Simulation summary

Task: estimate the r²SCAN+D3(BJ) result for HfTiV2Se2Te6 (space group P1).
Answer: E_f -0.76 eV/atom